DFT results

As3 Ge5 (space group Pm-3m, #221), neutral As_Ge (next to 6 Ge), 32-atom cell, Ge-rich | GGA-PBEsol (remark: doubtful: it includes the strain energy of another functional's geometry) | E_f: -0.56 eV
GeSi3 (space group P-4m2), neutral Ge vacancy, 64-atom cell, Si-rich | PET-OMat-S (machine-learned potential) | E_f: 3.43 eV
C2 Ge1 Si2 Sn1 (space group P3m1, #156), neutral C_Ge, 24-atom cell, from the pure elements | PET-MAD-S 1.6 (machine-learned potential) | E_f: -0.17 eV
P2 Sr1 Zn2 (space group P-3m1, #164), neutral Zn_i, 30-atom cell, from the pure elements | PET-OMat-S (machine-learned potential) | E_f: 2.06 eV
MgZn3O4 (space group P3m1), neutral Mg interstitial, 32-atom cell, from the pure elements | PET-OMat-S (machine-learned potential) (remark: doubtful: the cell, or its vacuum, may be too small for this result) | E_f: 1.93 eV
Al1 As3 Ga3 P1 (space group Amm2, #38), neutral As_i, 32-atom cell, from the pure elements | GGA-PBE | E_f: 3.24 eV
Si2CGe (space group P3m1), neutral C interstitial, 32-atom cell, from the pure elements | GGA-PBEsol (remark: doubtful) | E_f: 1.22 eV
TaNbO5 (space group Pm), neutral Ta vacancy, 28-atom cell, from the pure elements | vdW-DF-C09 | E_f: 16.94 eV
Si1 Sn1 (space group P1, #1), neutral V_Sn (site 3 of 4), 32-atom cell, Si-rich | LDA | E_f: 1.25 eV
S1 Se3 Ta1 W1 (space group P3m1, #156), neutral V_Ta, 24-atom cell, from the pure elements | LDA (remark: doubtful: it includes the strain energy of another functional's geometry) | E_f: 3.66 eV
rock-salt MgO, neutral F_i, 32-atom cell, O-rich | SCAN (remark: doubtful: it includes the strain energy of another functional's geometry) | E_f: 1.91 eV
Al1 As2 In2 P1 (space group Cm, #8), neutral Al_i, 30-atom cell, from the pure elements | GGA-PBEsol (remark: doubtful) | E_f: 2.70 eV
Al1 Ga1 N2 (space group R-3m, #166), neutral V_Al, 32-atom cell, from the pure elements | r²SCAN (remark: doubtful: it includes the strain energy of another functional's geometry) | E_f: 7.90 eV
sulvanite-type Cu3VSe4, neutral v_V, 32-atom cell, from the pure elements | r²SCAN | E_f: 5.16 eV
rock-salt PbSe (space group Fm-3m), neutral Pb interstitial, 32-atom cell, Pb-rich | AM05 (remark: doubtful: it includes the strain energy of another functional's geometry) | E_f: 2.74 eV
C1 Hf4 N3 (space group Pm-3m, #221), neutral N_i, 32-atom cell, from the pure elements | PET-OMat-S (machine-learned potential) | E_f: 2.94 eV
Ir1 O4 Ti1 (space group Cmmm, #65), neutral V_Ti, 24-atom cell, from the pure elements | GGA-PBEsol (remark: doubtful) | E_f: 9.61 eV
Li1 Rh2 Si2 (space group P4/mbm, #127), neutral V_Rh, 30-atom cell, from the pure elements | GGA-PBEsol (remark: doubtful: it includes the strain energy of another functional's geometry) | E_f: 2.51 eV
Ge3 N8 Si3 (space group C2, #5), neutral O_i, 28-atom cell, from the pure elements | GGA-PBE (remark: doubtful) | E_f: 1.30 eV
C2 Ga1 Nb1 (space group P63mc, #186), neutral V_Ga, 32-atom cell, from the pure elements | MACE-MPA-0 (machine-learned potential) | E_f: 1.92 eV
6H-ZnS (space group P63mc, #186), neutral V_S (site 1 of 3), 36-atom cell, S-rich | PET-OMat-S (machine-learned potential) | E_f: 3.59 eV
As1 Ga2 N1 (space group P3m1, #156), neutral Ga_As, 36-atom cell, from the pure elements | GGA-PBEsol | E_f: 0.71 eV
Na2LiSbO4 (space group P-6m2), neutral Li-on-Na antisite, under -1% of biaxial strain in the (0001) plane (on the ordered crystal's own axes), 32-atom cell, from the pure elements | GGA-PBE (remark: doubtful: it includes the strain energy of another functional's geometry) | E_f: -0.34 eV
ScAlN2 (space group P4/mmm), neutral Sc vacancy, 32-atom cell, from the pure elements | GGA-PBE (remark: doubtful: it includes the strain energy of another functional's geometry) | E_f: 8.54 eV